First-principles data

Task: estimate the PBEsol (partly with r2SCAN force constants) + T-matrix and Boltzmann transport result for a Sb dopant on a Ge site in tetragonal germanium(IV) oxide (+1 charge state, 1 × 10²⁰ defects per cm³, excluding phonon scattering by free carriers) (remark: the same calculation in r2SCAN missed its lab check on dopants that give free carriers; the defect's scattering is probably a little low).
Answer: mean phonon-defect scattering rate τ⁻¹ at 1.5 THz from the force-constant perturbation VK alone 0.081 ns⁻¹, mean phonon-defect scattering rate τ⁻¹ at 2 THz from the force-constant perturbation VK alone 0.21 ns⁻¹, mean phonon-defect scattering rate τ⁻¹ at 3 THz from the force-constant perturbation VK alone 1.1 ns⁻¹, mean phonon-defect scattering rate τ⁻¹ at 4 THz from the force-constant perturbation VK alone 5.2 ns⁻¹, mean phonon-defect scattering rate τ⁻¹ at 6 THz from the force-constant perturbation VK alone 16 ns⁻¹ and mean phonon-defect scattering rate τ⁻¹ at 8 THz from the force-constant perturbation VK alone 26 ns⁻¹